Simulation summary

According to DFT-LDA, tetragonal CoSbO₄ in I4̄m2 (-1.6% (100) biaxial strain) has a calculated band gap of 0.00 eV. At the HSE06 hybrid DFT level, trigonal Se in P3221 (-1.6% biaxial strain in the (10-10) plane) shows a calculated band gap of 1.20 eV. Experimentally, unstrained Se (grey (trigonal), P3121) has a band gap of 1.8 eV.